Computed values

1. polycrystalline bcc W interconnect line with a 1 nm nonconducting liner, trench twice as deep as wide, 295 K, diffuse walls, grains as long as the conductor is wide: r2SCAN + a Boltzmann-Landauer line model (remark: not checked against measurements; some of the line model's inputs missed their lab checks; the comparison may favor copper) ratio of its resistance to that of a Cu line with a 1 nm liner (10 nm wide trench) 3.29, ratio of its resistance to that of a Cu line with a 1 nm liner (20 nm wide trench) 3.20, ratio of its resistance to that of a Cu line with a 1 nm liner (50 nm wide trench) 3.12
2. distorted cubic TaN(100) without adsorbates, surface Ta atom (bonded to 5 N, and to Cl of the adsorbate; level with the adsorbate-free surface's top heavy atom) beside reacted Cl2 (split into 2 × Cl (on Ta)), coverage 0.65 per nm²: r2SCAN ΔSCF on r2SCAN+rVV10 geometries (remark: its lab check passed, but had no case like this; the thin slab distorts; the surface is metastable, as it has a lower form; the slab is probably too thin, so it may be 0.4 eV off; its calibration, in a metal, may not carry over; other products may be lower) core-level Ta 4f7/2 binding energy (from the Fermi level, calibrated to one measured line) 24.32 eV
3. gaseous MoCp(NH2), name: amido(cyclopentadienyl)molybdenum: ωB97X-D3(BJ) Hirshfeld charge on the Mo atom 0.41 e, Hirshfeld charge on the cyclopentadienyl ligand -0.20 e, Hirshfeld charge on the amido ligand -0.21 e, Hirshfeld spin population on the Mo atom 1.76, Hirshfeld spin population on the cyclopentadienyl ligand 0.19, Hirshfeld spin population on the amido ligand 0.05
4. gaseous FeCp(SiH3)(CO), name: carbonyl(cyclopentadienyl)(silyl)iron: ωB97M-V//ωB97X-D3(BJ) (remark: the singlet is spin-contaminated, so the true gap may differ much) electronic energy of the singlet relative to the triplet 0.39 eV
5. a-InGaZnO (In:Ga:Zn = 1:3:6), Zn atom (bonded to 4 O; 3.34 Å from the defect) at interstitial H (charge +1; as a hydroxyl; nearest metals Zn at 2.4 Å, Zn at 2.5 Å, Zn at 2.6 Å, Zn at 2.8 Å and Zn at 2.9 Å): LAK on r2SCAN geometries (remark: such values missed their lab check; a learned potential made the glass; includes a lasting rearrangement of the glass) quadrupole coupling C_Q of ⁶⁷Zn -21.0 MHz
6. amorphous InGaZnO4 cooled from the melt at 270 K/ps, random O atom, defect-free: r2SCAN with a full core hole (remark: such values missed their lab check; a learned potential made the glass) onset of the O K-edge absorption (where the cross-section reaches 0.25 Mb, with 1 eV broadening, calibrated to ZnO's measured peak, mean over the 5 sites where it's bonded to 1 In, 1 Ga and 1 Zn) 532.01 eV, onset of the O K-edge absorption (where the cross-section reaches 0.25 Mb, with 1 eV broadening, calibrated to ZnO's measured peak, mean over the 3 sites where it's bonded to 1 In, 1 Ga and 2 Zn) 532.27 eV, onset of the O K-edge absorption (where the cross-section reaches 0.25 Mb, with 1 eV broadening, calibrated to ZnO's measured peak, mean over the 3 sites where it's bonded to 1 In and 2 Zn) 531.38 eV, onset of the O K-edge absorption (where the cross-section reaches 0.25 Mb, with 1 eV broadening, calibrated to ZnO's measured peak, mean over the 3 sites where it's bonded to 1 In and 3 Zn) 531.99 eV, centroid of the O K-edge absorption (over 528 to 548 eV, with 1 eV broadening, calibrated to ZnO's measured peak, mean over 32 sites) 538.47 eV, centroid of the O K-edge absorption (over 528 to 548 eV, with 1 eV broadening, calibrated to ZnO's measured peak, lowest of 32 sites) 537.90 eV
7. an extra Co atom in amorphous CaMgSi2O6, charge 0, mean over cells' lowest sites: r2SCAN (remark: not checked against measurements; a learned potential made the glass) solution energy (against bulk Co) 2.52 eV, solution energy (against a free Co atom) -2.10 eV
8. aminated monoclinic HfO2(001) (bridging NH2: 3.8 nm⁻², bridging OH: 3.8 nm⁻²), surface N atom (bonded to H and 2 Hf, and to Hf of the adsorbate; 0.1 Å below the adsorbate-free surface's top heavy atom) beside the adsorbed product of the step N-H* + HfCl4 → N-HfCl3* + HCl, coverage 0.95 per nm²: r2SCAN ΔSCF on r2SCAN+rVV10 geometries (remark: its lab check passed, but had no case like this; the surface is metastable, as it has a lower form; the product may have lower forms) core-level N 1s binding energy (from the vacuum level of the adsorbate-free surface, calibrated to one measured line) 400.87 eV